[r2SCAN on HSE06 geometries] monoclinic HfO2 (P21/c), N on O's site next to Ta on Hf's site, charge +1, spin 1/2, on the O site with 3 Hf at a mean 2.08 Å, about C1 symmetry, nucleus: O with 1 Ta at 2.17 Å and 3 Hf at 2.18 to 2.29 Å, 2.85 Å from the atom with the most spin (remark: this charge is never the stable one): ¹⁷O nuclear quadrupole coupling e²Qq/h = -1.64 MHz, ∫(ρ↑ − ρ↓) dV over the atom's Voronoi cell = 0.023 electrons
[r2SCAN on HSE06 geometries] theta-Al2O3 (C2/m), hydrogen–gallium complex (H(i)–Ga(Al)), charge 0, spin 1/2, on the Al site with 4 O at a mean 1.77 Å, about C1 symmetry, nucleus: O with 2 Al at 1.75 to 1.82 Å and 1 Ga at 1.83 Å, 2.52 Å from the atom with the most spin (remark: this charge is never the stable one): ¹⁷O nuclear quadrupole coupling e²Qq/h = 4.45 MHz, ∫(ρ↑ − ρ↓) dV over the atom's Voronoi cell = 0.048 electrons
[r2SCAN on HSE06 geometries] HfZrO4 (Pc), Ta on Hf's site next to a vacancy of O, polar orthorhombic phase, Hf and Zr in alternate (001) planes, charge -2, spin 1/2, on the O site with 1 Hf and 2 Zr at a mean 2.11 Å, about C1 symmetry, nucleus: O with 2 Zr at 2.08 to 2.20 Å, 1 Hf at 2.15 Å and 1 Ta at 2.38 Å, 2.38 Å from the atom with the most spin: ¹⁷O nuclear quadrupole coupling e²Qq/h = -1.39 MHz, ∫(ρ↑ − ρ↓) dV over the atom's Voronoi cell = 0.040 electrons
[r2SCAN on HSE06 geometries] monoclinic ZrO2 (P21/c), La on Zr's site, charge +2, spin 3/2, about C1 symmetry, nucleus: O with 1 O at 2.10 Å and 4 Zr at 2.22 to 2.45 Å, 8.09 Å from the atom with the most spin (remark: a lower, rearranged state exists): ¹⁷O nuclear quadrupole coupling e²Qq/h = -6.69 MHz, ∫(ρ↑ − ρ↓) dV over the atom's Voronoi cell = 0.430 electrons